Computed values

r2SCAN predicts that TiTaAl (P63/mmc) has a dω_max/dP of 3.2 cm-1/GPa, a Gruneisen parameter of the highest phonon mode of 1.38, a minimum mode Grüneisen parameter for frequencies at or above 50 cm-1 of 1.2 and a bulk modulus of elasticity of 156 GPa.
r2SCAN gives half-Heusler TiIrSb (F-43m) a maximum thickness-shear electromechanical coupling coefficient k² of 5.4 %, a highest e_31,f under substrate clamping of 1.11 C/m2 and an energy-harvesting figure of merit FOM_max of 5.6 GPa.
r²SCAN+SOC gives holes in Cs2HfF6 (P-3m1) (remark: The holes are so heavy that they may hop rather than move in bands, which the calculation assumes) a Seebeck coefficient α for a doping density of 1e+18/cm³ at 600 K of 915 μV/K, a Seebeck coefficient α for a doping density of 1e+19/cm³ at 600 K of 717 μV/K, a Seebeck coefficient α for a doping density of 1e+20/cm³ at 600 K of 519 μV/K and a Seebeck coefficient α for a doping density of 1e+21/cm³ at 600 K of 321 μV/K.
r2SCAN gives Ba3Sn2 (P43212) (at 300 K) a 50% thermal conductivity accumulation frequency of 26 cm-1 and a 90% thermal conductivity accumulation frequency of 65 cm-1.